First-principles data

Ru5Rh (C2/m), (100) surface, 13.1 Å film | r²SCAN | DOS near EF (about ±0.2 eV) 1.181 states/eV per atom
CaGa2(10-10) surface (P63/mmc, no. 194), 11.5 Å slab | r²SCAN (remark: doubtful: the cells may differ in a second way, such as a distortion that only some of them made, so their differences needn't come from the stated change) | DOS near EF (about ±0.2 eV) 0.599 states/eV per atom
TiPdSi2 (Pmc21), (110) surface, 8.8 Å film | MS2 | DOS near EF (about ±0.2 eV) 0.510 states/eV per atom
TiAl2, (010) film, about 12 Å thick, with Ni for the outermost Al | GGA-PBE | DOS near EF (about ±0.2 eV) 0.770 states/eV per atom
BiPd(11-20) surface (P63/mmc, no. 194), 4.3 Å slab | GGA-PBEsol (remark: doubtful) | DOS near EF (about ±0.2 eV) 0.567 states/eV per atom
α-AgF2 (Pbca), sheet, 1 layer | PBE+D3(BJ) | DOS near EF (about ±0.2 eV) 0.870 states/eV per atom
NiGe(010) surface (Pmmn, no. 59), 8.4 Å slab | GGA-PBEsol | DOS near EF (about ±0.2 eV) 0.364 states/eV per atom
TiNbO4(100) surface (I-4m2, no. 119), 7.8 Å slab | GGA-PBEsol (remark: doubtful) | DOS near EF (about ±0.2 eV) 0.291 states/eV per atom